[DFT-LDA] Rb2Na2OBr2 (space group I4/mmm): CBM effective mass = 0.32 mₑ
[LAK] Ge3Si3N8 (space group P-6), -1% isotropic strain within the (0001) plane: CBM effective mass = 0.37 mₑ
[DFT (PBE)] RbLiCd2Cl6 (space group P4/mmm), under 3 GPa: CBM effective mass = 0.26 mₑ
[PBEsol+D3] CdZn5S6 (space group P3m1), +1% isotropic strain within the (0001) plane: CBM effective mass = 0.16 mₑ
[GLLB-SC] Na2CO3 (space group C2/m), +3% biaxial strain in the (010) plane: CBM effective mass = 0.68 mₑ
[DFT-LDA] ScAlGa2O6 (space group R3): CBM effective mass = 0.39 mₑ
[rev-vdW-DF2] PbSn3O4 (space group Cm): CBM effective mass = 0.31 mₑ
[GLLB-SC] In3Al2GaP3As3 (space group Cm), under uniaxial strain of -2% in the [001] direction: CBM effective mass = 0.11 mₑ